| Compound | System | Theory | Remark | Mean cation Bader charge in cation plane 1 [e] | Mean cation Bader charge in cation plane 2 [e] | Mean cation Bader charge in cation plane 3 [e] | Mean cation Bader charge in cation plane 4 [e] | Mean cation Bader charge in cation plane 5 [e] | Mean cation Bader charge in cation plane 6 [e] |
|---|---|---|---|---|---|---|---|---|---|
| a shorted capacitor of polar (Pca21) Hf0.5Zr0.5O2 (001) between Mo(110) electrodes | 8 cation planes thick, ordered alloy, bcc Mo strained to fit the film, abrupt single-domain model, polarization counted from cubic fluorite, polarized from bottom to top, with one O vacancy between cation planes 6 and 7 from the bottom, on a site that is threefold in the bulk, one per 79 Å², neutral cell, planes counted from the interface that the polarization points away from | r2SCAN+rVV10 | not checked against measurements | 2.44 | 2.67 | 2.67 | 2.67 | 2.67 | 2.53 |
| short-circuited IrAl/PbTiO3/IrAl (001) heterostructure with Ir-terminated IrAl and with PbTiO3 in the tetragonal P4mm phase | 17-cation-layer film, PbO termination, CsCl-structured IrAl strained to the film lattice, abrupt monodomain model, polarization pointing from the first layer to the last | r2SCAN+rVV10 | not checked against measurements; the electrode is strained by up to 8.3% | 1.39 | 2.28 | 1.42 | 2.29 | 1.43 | 2.29 |
| metal-ferroelectric-metal stack of (001)-oriented P4mm BaTiO3 and Ir(001) electrodes at zero bias | 16 cation planes thick, ending in TiO2 below and BaO above, fcc Ir strained to fit the film, abrupt single-domain model, polarized toward the top interface, planes counted from the interface that the polarization points away from | r2SCAN+rVV10 | not checked against measurements | 2.14 | 1.57 | 2.28 | 1.56 | 2.28 | 1.56 |
| short-circuited W(110)/Hf0.5Zr0.5O2(001)/W(110) capacitor with a polar Pca2_1 film | 8 cation planes thick, ordered alloy, bcc W strained to fit the film, abrupt single-domain model, polarization counted from cubic fluorite, with 1/2 O removed and 1/2 F added for each outermost cation at its top interface, polarized toward the top interface, planes counted from the interface that the polarization points away from | r2SCAN+rVV10 | not checked against measurements | 2.45 | 2.67 | 2.67 | 2.67 | 2.67 | 2.67 |
| short-circuited Ru(0001)/Hf0.5Zr0.5O2(111)/Ru(0001) capacitor with a polar Pca2_1 film | 6 cation planes thick, ordered alloy, hcp Ru strained to fit the film, abrupt single-domain model, polarization counted from cubic fluorite, polarized from bottom to top, with one added H atom just under cation plane 6 from the bottom (by its place in the cubic fluorite), one per 45 Å², neutral cell, planes counted from the interface that the polarization points away from | r2SCAN+rVV10 | not checked against measurements | 2.57 | 2.67 | 2.67 | 2.67 | 2.67 | 2.46 |
| a shorted capacitor of polar (Pca21) HfO2 (001) between Pd(111) electrodes | 8 cation planes thick, fcc Pd strained to fit the film, abrupt single-domain model, polarization counted from cubic fluorite, planes counted from the interface that the polarization points away from | r2SCAN+rVV10 | not checked against measurements; the electrode is strained by up to 5.3%; an electrode reconstructed | 2.58 | 2.65 | 2.65 | 2.65 | 2.66 | 2.66 |
| parallel-plate capacitor of wurtzite-type Al0.67Sc0.33N(0001) with both Pt(111) plates grounded | 10 cation layers thick, ordered alloy with zigzag minority-cation chains, fcc Pt strained to match the film, abrupt interfaces, single domain, layers numbered from the interface the polarization points away from | r2SCAN+rVV10 | not checked against measurements | 2.23 | 2.23 | 2.23 | 2.23 | 2.23 | 2.23 |
| w-AlN(0001) parallel-plate capacitor (IrAl(110) plates, shorted, V = 0) | CsCl-structure IrAl strained onto a film of 8 cation planes, atomically abrupt contacts, single-domain state, plane numbering follows the polarization direction | r2SCAN+rVV10 | not checked against measurements; the electrode is strained by up to 5.8% | 2.39 | 2.40 | 2.40 | 2.40 | 2.40 | 2.40 |
| shorted HfO2-based FeCAP (Pca21 phase, (001) orientation) with NiSi2(001) electrodes terminated by silicon | 8 cation planes thick, fluorite-type NiSi2 strained to fit the film, abrupt single-domain model, polarization counted from cubic fluorite, planes counted from the interface that the polarization points away from | r2SCAN+rVV10 | not checked against measurements; the electrode is strained by up to 6.7%; an electrode reconstructed | 2.56 | 2.66 | 2.66 | 2.66 | 2.66 | 2.66 |
| metal-ferroelectric-metal stack of (001)-oriented P4mm PbTiO3 and Pt(001) electrodes at zero bias | 21 cation planes thick, ending in PbO, fcc Pt strained to fit the film, abrupt single-domain model, planes counted from the interface that the polarization points away from | r2SCAN+rVV10 | not checked against measurements | 1.43 | 2.28 | 1.43 | 2.29 | 1.43 | 2.29 |
| metal-ferroelectric-metal stack of (001)-oriented P4mm BaTiO3 and Au(001) electrodes at zero bias | 16 cation planes thick, ending in TiO2 below and BaO above, fcc Au strained to fit the film, abrupt single-domain model, polarized toward the top interface, reached by spontaneous reversal from the opposite polarity, planes counted from the interface that the polarization points away from | r2SCAN+rVV10 | not checked against measurements | 2.24 | 1.57 | 2.29 | 1.56 | 2.30 | 1.56 |
| wurtzite-structured Al0.75Sc0.25N(0001) thin film with zirconium-terminated ZrB2(0001) top and bottom electrodes shorted together | 8 cation planes thick, ordered alloy with zigzag chains of the rarer cation, AlB2-type ZrB2 strained to fit the film, abrupt single-domain model, planes counted from the interface that the polarization points away from | r2SCAN+rVV10 | not checked against measurements | 2.21 | 2.26 | 2.26 | 2.26 | 2.26 | 2.27 |